Q: What does DFT-PBEsol give for a S dopant on a Te site in IPdTe (P4<sub>2</sub>/mmc) (1 in every 8 substituted) (remark: doubtful)?
A: The electronic DOS in a window of about ±0.4 eV centered on the Fermi energy is 0.464 states/eV per atom.

Q: What does DFT-PBEsol give for Ir<sub>2</sub>PtTi<sub>3</sub> (P4/mmm) (remark: without LO-TO splitting)?
A: The highest Γ-point phonon frequency is 298 cm^-1.